First-principles data

[r²SCAN with spin–orbit coupling] Ti2GeO6 [Ibam], hole transport (remark: The holes are so heavy that they may hop rather than move in bands, which the calculation assumes): thermopower at 300 K for a doping level of 1e+18 cm⁻³ = 750 μV K⁻¹, thermopower at 300 K for a doping level of 1e+19 cm⁻³ = 552 μV K⁻¹, thermopower at 300 K for a doping level of 1e+20 cm⁻³ = 355 μV K⁻¹, thermopower at 300 K for a doping level of 1e+21 cm⁻³ = 168 μV K⁻¹
[HSE06 with spin–orbit coupling] Mg(H2PO4)2·2H2O [P21/c], electrons: thermopower at 300 K for a doping level of 1e+18 cm⁻³ = -404 μV K⁻¹, thermopower at 300 K for a doping level of 1e+19 cm⁻³ = -213 μV K⁻¹, thermopower at 300 K for a doping level of 1e+20 cm⁻³ = -67 μV K⁻¹
[r²SCAN with spin–orbit coupling] perovskite sodium magnesium hydride, electrons in the conduction band: thermopower at 300 K for a doping level of 1e+18 cm⁻³ = -435 μV K⁻¹, thermopower at 300 K for a doping level of 1e+19 cm⁻³ = -250 μV K⁻¹, thermopower at 300 K for a doping level of 1e+20 cm⁻³ = -114 μV K⁻¹, thermopower at 300 K for a doping level of 1e+21 cm⁻³ = -60 μV K⁻¹
[HSE06 with spin–orbit coupling] KBe2B3O7 [C2/c], holes: thermopower at 300 K for a doping level of 1e+18 cm⁻³ = 715 μV K⁻¹, thermopower at 300 K for a doping level of 1e+19 cm⁻³ = 517 μV K⁻¹, thermopower at 300 K for a doping level of 1e+20 cm⁻³ = 321 μV K⁻¹, thermopower at 300 K for a doping level of 1e+21 cm⁻³ = 141 μV K⁻¹